First-principles data

Ti2Nb2Sn (R-3m) by DFT (r2SCAN) -> largest atomic moment 0.78 μB, magnetisation 0.00 T, size of the spin polarisation at Fermi level 0.0 %, lead of parallel spins over the best other order -29 meV per magnetic atom